Computed values

[LAK on r2SCAN geometries] amorphous In-Ga mixed oxide with a molar In-to-Ga ratio of 1:2, O atom (bonded to 1 In and 2 Ga; 3.20 Å from the defect) at an O vacancy with one H 3.4 Å away (charge +1; as H on metal; the missing O was bonded to 1 In and 3 Ga; the metals nearest to the vacant site are Ga at 1.8 Å, Ga at 2.0 Å, Ga at 2.2 Å, In at 2.7 Å and Ga at 3.3 Å) (remark: such values missed their lab check; a learned potential made the glass): ¹⁷O C_Q = 5.13 MHz
[r2SCAN+rVV10] aniline adsorbed on Ge(111), with one H on each top Ge atom, coverage 0.80 per nm², intact: closest-contact distance between adsorbate C and surface H atoms not bonded to each other = 2.65 Å
[DD-RSH-CAM] alpha-GeSe (Pnma), N on Se's site (remark: not converged with the cell's size; a charge may not be stable; this method missed its lab check): (+/0) donor level above the valence band = 0.10 eV, (0/-) acceptor level above the valence band = 0.22 eV
[r2SCAN on PBEsol geometries] NiSi₂ (Fm3̄m), random distribution of Cu on the Si sublattice, 2.9 per 100 lattice sites, or 4% of the Si sites: Fermi-level DOS per atom = 0.24 states/(eV atom)
[HSE06 ΔSCF on r2SCAN geometries] a-InGaZnO (In:Ga:Zn = 2:1:3), O atom (neighbours Ga at 1.87 Å (which has 4 O), Zn at 1.96 Å (4 O), In at 2.12 Å (5 O), Zn at 2.20 Å (5 O); 2.83 Å from the defect) at an O vacancy holding one H (charge +1; as H on metal; the missing O was bonded to 2 In and 1 Ga; nearest metals In at 2.1 Å, In at 2.3 Å, Ga at 2.7 Å, Zn at 3.0 Å and Ga at 3.2 Å) (remark: not checked against measurements; a learned potential made the glass; includes a lasting rearrangement of the glass; without the cell's charged background, about 0.2 eV higher per unit of positive charge): XPS chemical shift ΔEb of the O 1s level relative to its mean in the defect-free film = 0.15 eV
[r²SCAN] Pt₂Si (I4/mmm), free-standing (112) nanofilm (thickness 1.83 nm), 9 atomic layers, 300 K, current along [11-1] (remark: not checked against measurements): Sharvin conductance per width GSh/W at a Fermi-level offset of -0.2 eV = 12.0 G₀/nm, Sharvin conductance per width GSh/W at a Fermi-level offset of -0.1 eV = 12.1 G₀/nm, Sharvin conductance per width GSh/W at a Fermi-level offset of +0.1 eV = 13.2 G₀/nm, Sharvin conductance per width GSh/W at a Fermi-level offset of +0.2 eV = 13.2 G₀/nm
[transition-state theory on rev-vdW-DF2//r2SCAN+rVV10] α-cristobalite SiO₂(101) at a hydroxyl coverage of 4.9 nm⁻² (one OH per silanol Si), reaction O-B(OiPr)2* + H2O → O-B(OH)(OiPr)* + iPrOH (co-reactant's ligand exchange; following O-H* + B(OiPr)3 → O-B(OiPr)2* + iPrOH; the grafted B is bonded to one O of the surface), 1.63 nm² cell (remark: r2SCAN+rVV10 missed its lab check on barriers; the products lie above the transition state): log10 of the rate constant (s⁻¹) for reaction from the adsorbed state at 300 °C = 6.6, log10 of the rate constant (s⁻¹) for reaction from the adsorbed state at 400 °C = 7.3
[r2SCAN with half a core hole] amorphous Ga-Zn mixed oxide with a molar Ga-to-Zn ratio of 1:1, O atom (neighbours Ga at 1.94 Å (which has 4 O), Zn at 2.05 Å (4 O), Zn at 2.09 Å (5 O), Zn at 2.10 Å (5 O)), defect-free, quenched sample 1, 1 eV broadening, energy scale calibrated to ZnO's measured peak (remark: not checked against measurements; a learned potential made the glass): cross section at the 1st of 4 maxima in the O K-edge NEXAFS spectrum = 1.06 Mb, O K-edge absorption cross section at the 2nd of 4 peaks = 0.97 Mb, maximum cross-section of the 3rd of 4 peaks in the O K-edge absorption spectrum = 0.75 Mb, σ_peak (O K-edge, peak 4 of 4) = 0.62 Mb
[RPBE//rev-vdW-DF2] dissociation of adsorbed HCOOH into adsorbed HCOO and H on Ru(0001) with 1.3 preadsorbed Cp ligands per nm², 1.59 nm² cell (remark: the clean surface's cell may differ in width): transition-state destabilisation relative to the clean surface, both energies referenced to the gas (positive = less stable) = -0.03 eV
[GGA-PBEsol] Co diffusion along the Ru(0001)/N-terminated TiN(111) coincidence interface, matched at 16:13 surface cells, rotated by 13.9°, TiN strained by 0.3% and 0.3% (remark: the same calculation in r2SCAN missed its lab check; an idealized interface): ΔE for moving the solute from its most stable bulk Ru site to the segregation site (negative = downhill) = -0.22 eV
[binary-encounter-Bethe (BEB) theory on G0W0 levels//ωB97X-D3(BJ)] gaseous SnMe3(NC4H8), name: trimethyl(pyrrolidino)tin (remark: not checked against measurements): total electron-impact ionization cross section Q_ion(8 eV) = 0.0180 Å², total electron-impact ionization cross section Q_ion(10 eV) = 0.412 Å², total electron-impact ionization cross section Q_ion(12 eV) = 1.47 Å², total electron-impact ionization cross section Q_ion(15 eV) = 4.50 Å², total electron-impact ionization cross section Q_ion(20 eV) = 11.0 Å², total electron-impact ionization cross section Q_ion(30 eV) = 20.0 Å²
[rev-vdW-DF2] SiH3N(CH3)2 adsorbed on Si-terminated C54-TiSi2(111) precovered with 8.8 Br per nm², 1.36 nm² cell (remark: this method missed its lab check on clean surfaces; the surface itself rearranges; an adsorbed state may be short-lived; it may split as it lands; the layer has a lower arrangement that the search missed; may include a further rebuilding of the surface; the layer is metastable): adsorption energy ΔE_ads (exothermic negative) = -0.47 eV
[a mean-field microkinetic model on r2SCAN+rVV10//rev-vdW-DF2 (worse than guessing on published processes)] thermal ALD of iridium on Ir(111) with Ir(CH₂CHCH₂)(CO)₃ as the precursor, followed by HI and then H₂, doses: 10 Pa for 2 s then 100 Pa for 10 s then 100 Pa for 10 s, with 5 s purges (remark: this model missed its lab check; the model has no sink for the precursor's carbon, so any that stays limits growth; no growth of Ir; that may be false, as this functional puts deposition too far uphill): net number of Ir atoms deposited per unit area per cycle at 100 °C = 0.13 atoms/nm²
[HSE] monoclinic HfO2 (P21/c), C on O's site next to Sc on Hf's site, charge 0, spin 1/2, on the O site with 3 Hf at a mean 2.08 Å, about C1 symmetry, nucleus: Sc with 6 O at 2.11 to 2.22 Å and 1 C at 2.29 Å, part of the defect, 2.29 Å from the atom with the most spin (remark: not checked against measurements): ⁴⁵Sc quadrupolar coupling constant CQ = -8.87 MHz, EFG asymmetry parameter η = 0.47
[r²SCAN] amorphous In-Zn oxide (In:Zn = 1:2), O atom (bonded to 2 In and 2 Zn; 2.52 Å from the defect) at an O vacancy with one H 2.4 Å away (charge -1; as H on metal; the missing O was bonded to 2 In and 2 Zn; the metals nearest to the vacant site are In at 1.8 Å, Zn at 2.2 Å, In at 2.4 Å, Zn at 2.4 Å and Zn at 3.5 Å) (remark: such values missed their lab check; a learned potential made the glass; it may ionize in a larger cell; metals trap two of the electrons, and in HSE06 such forms are almost never as stable as charge +1; the sign means little, as η is near 1): ¹⁷O C_Q = 2.51 MHz, EFG asymmetry parameter η = 0.99
[r2SCAN+rVV10] Mg-doped polar orthorhombic ZrO₂ (Pca2₁) with Mg on 6.25% of cation sites and charge-compensating vacancies on 3.12% of O sites, clamped to the polar phase's (001) plane at +2% biaxial strain, in its own lowest orientation, one quasi-random Zr30Mg2O62 cell: volume per cation = 34.59 Å3, σin-plane, mean (+ tensile, − compressive) = 5.5 GPa
[LAK on r2SCAN geometries] amorphous Ga-Zn mixed oxide with a molar Ga-to-Zn ratio of 2:1, O atom (bonded to 2 Ga and 2 Zn at 1.99 to 2.13 Å), defect-free, quenched sample 4 (remark: such values missed their lab check; a learned potential made the glass): ¹⁷O C_Q = 2.14 MHz
[binary-encounter-Bethe (BEB) theory on G0W0 levels//ωB97X-D3(BJ)] gaseous NiF3, name: nickel trifluoride (remark: not checked against measurements): maximum of the total ionization cross section σ_ion(E) for electron collisions = 6.73 Å², incident electron energy at maximum ionization cross section = 127 eV
[LAK ΔSCF on r2SCAN geometries] amorphous In-Zn mixed oxide with a molar In-to-Zn ratio of 1:3, In atom (with a share of the trapped electrons; neighbours O at 2.12, 2.17, 2.25 and 2.30 Å; nearest metal In at 2.85 Å; 4.11 Å from the defect) at interstitial H (charge -1; as a hydroxyl; nearest metals Zn at 2.5 Å, In at 2.5 Å, Zn at 2.6 Å, In at 2.7 Å and Zn at 2.7 Å) (remark: not checked against measurements; a learned potential made the glass; it may ionize in a larger cell; metals trap two of the electrons, and in HSE06 such forms are almost never as stable as charge +1; without the cell's charged background, about 0.2 eV higher per unit of positive charge): XPS chemical shift ΔEb of the In 3d level relative to its mean in the defect-free film = -0.68 eV
[LC-ωPBE + transition-state theory with a kT/h prefactor] Si DB backed by three Si atoms near the Si(001)/SiO₂ interface, interface model 3, 0.8 Å into the Si from interface 2, total charge 0, reaction: Si• + H2O → Si-OH + H (remark: one path at one site in one model; the bonds that change differ from those named; the released atom ends up bonded, not free; the reactants have a lower arrangement; not checked against measurements): log10 of the forward rate constant (s⁻¹) from the ZPE-corrected barrier at 125 °C = 4.1, log10 of the forward rate constant (s⁻¹) from the ZPE-corrected barrier at 400 °C = 8.0
[r2SCAN-D4//ωB97X-D3(BJ)] vapor-phase ligand metathesis of NbBr₅ with BCl₃ giving NbBr₄Cl and BBrCl₂ (remark: not checked against measurements): enthalpy of reaction at 298 K = 10.5 kJ mol⁻¹
[PBEsol ΔSCF on r2SCAN+rVV10 geometries] uncovered (110) face of tungsten, C atom (in C5H5Co; bonded to H, 2 C and Co; one of 5 alike) of the adsorbed product of the step Co(C5H5)(CO)* → Co(C5H5)* + CO* (earlier: CoCp(CO)2 dissociates at its bond to CO), coverage 0.88 per nm² (remark: not checked against measurements; the product may have lower forms): core-level C 1s binding-energy shift (relative to C bonded to H, 2 C and Co in gaseous CoCp(CO)2, after adding the adsorbate-free surface's work function) = -1.81 eV
[r2SCAN with a full core hole] a-InGaZnO (In:Ga:Zn = 3:2:1), O atom (neighbours Ga at 1.82 Å (which has 4 O), Ga at 1.83 Å (4 O), In at 2.11 Å (6 O)), defect-free, quenched sample 4, 1 eV broadening, energy scale calibrated to ZnO's measured peak (remark: not checked against measurements; a learned potential made the glass): cross section at the 1st of 2 maxima in the O K-edge NEXAFS spectrum = 0.68 Mb, O K-edge absorption cross section at the 2nd of 2 peaks = 1.35 Mb
[r²SCAN] amorphous In-Ga mixed oxide with a molar In-to-Ga ratio of 2:1, In atom (bonded to 5 O; 2.89 Å from the defect) at an O vacancy (charge +2; the missing O was bonded to 2 In and 1 Ga; nearest metals In at 2.0 Å, In at 2.1 Å, Ga at 2.4 Å, In at 2.9 Å and Ga at 3.4 Å) (remark: not checked against measurements; a learned potential made the glass; includes a lasting rearrangement of the glass; without the cell's charged background, about 0.2 eV higher per unit of positive charge; with the core hole its sign may differ): initial-state In 1s core-level binding energy shift relative to the In average in the defect-free film = -0.21 eV, initial-state In 1s core-level binding energy shift relative to the same atom in the defect-free structure = -0.29 eV